DFT results

With rev-vdW-DF2, we obtain for Pt3NiTe4 (R3m) a calculated band gap of 0.00 eV.
With r2SCAN+D3(BJ), we obtain for MoSeS (C2/m, no. 12) (-1% biaxial strain in the (100) plane) a longest distance from Mo to its first shell of neighbours of 2.524 Å and a strain normal to the (100) plane of 0.432 %.
Calculations on NiTaO4 (nickel tantalum oxide) (Cmmm, no. 65) with MACE-MPA-0 (machine-learned potential) yield a bulk modulus of 135 GPa.
Calculations on Cd6S5Se (P3m1, no. 156) with HSE06@PBE yield a calculated smallest direct gap of 1.514 eV.
With DFT (PBE), we obtain for a 2D sheet of PbSnAs2 (lead tin arsenide) (remark: doubtful) an electron affinity of 3.61 eV.
With PET-MAD-S 1.6 (machine-learned potential), we obtain for La2Au4AgPb (R-3m) (-1% biaxial strain in the (10-10) plane) a volume of 23.1 Å³ per atom.
Calculations on ScBN2 (P3m1) with DFT (r2SCAN) yield a calculated band gap of 2.33 eV.
With rigid-ion Morse (force field), we obtain for alpha-quartz GeO2 (P3121, no. 152) an energy relative to the P6222 structure of -0.40 meV/atom.
With SevenNet-l3i5 (machine-learned potential), we obtain for Y2GeSiO7 (Cm, no. 8) (-1% biaxial strain in the (010) plane) a volume of 13.9 Å³ per atom.
Calculations on Hf2GeSiO8 (Cmm2, no. 35) with SevenNet-l3i5 (machine-learned potential) (remark: without LO-TO splitting) yield a top optical phonon of 824 cm⁻¹.
With SevenNet-0 (machine-learned potential), we obtain for Al2AsSb (R3m, no. 160) a volume of 26.6 Å³ per atom.
Calculations on CsBr (cesium bromide) (Fm-3m, no. 225) (on the lattice of CsCl) with HSE06@PBE yield a calculated band gap of 5.84 eV. In the lab, unstrained CsBr (Pm-3m) shows a band gap of 7.18 eV.
With DFT (PBEsol), we obtain for the Ni-Al compound NiAl (R-3m, no. 166) a lowest optical phonon at the zone centre (negative if imaginary) of 199.2 cm⁻¹.
Calculations on PdCrO2 (palladium chromium oxide) (C2/m, no. 12) (-1.5% biaxial strain in the (010) plane) with DFT (PBE) yield a longest distance from Pd to its first shell of neighbours of 2.000 Å and a strain normal to the (010) plane of 1.319 %.
Calculations on half-Heusler BiCoZr (+1.5% biaxial strain in the (110) plane) with DFT (r2SCAN) (remark: doubtful) yield a mean electron mass of 1.59 electron masses.
Calculations on AgLiB2C2 (P-3m1, no. 164) with PET-OMat-S (machine-learned potential) yield a lowest optical phonon at the zone centre (negative if imaginary) of -70.86 cm⁻¹.